GGA-PBEsol run on 4H-silicon carbide, initial space group P63mc, form 2 finished: energy relative to the R3m structure = -0.39 meV/atom
vdW-DF3-opt2 run on rock-salt mercury sulfide (remark: doubtful: it includes the strain energy of another functional's geometry) finished: energy relative to the R3m structure = 81.65 meV/atom
TM run on monoclinic ZnRhSr2 [P21/m] (remark: doubtful: it includes the strain energy of another functional's geometry) finished: energy relative to the R3m structure = 40.76 meV/atom
PBEsol+D3 run on monoclinic GaSCl [P21/m] (remark: doubtful: it includes the strain energy of another functional's geometry) finished: energy relative to the R3m structure = 32.17 meV/atom
PBEsol+D3(BJ) run on trigonal HgSbAs [P3m1] (remark: doubtful: it includes the strain energy of another functional's geometry) finished: energy relative to the R3m structure = -73.17 meV/atom
GFN1-xTB (tight binding) run on wurtzite germanium carbide finished: energy relative to the R3m structure = 5.81 meV/atom
rev-vdW-DF2 run on BSe [Fmm2] finished: energy relative to the R3m structure = 2.37 meV/atom
WC run on hexagonal tin carbide (SnC) [P-6m2] (remark: doubtful: it includes the strain energy of another functional's geometry) finished: energy relative to the R3m structure = 793.8 meV/atom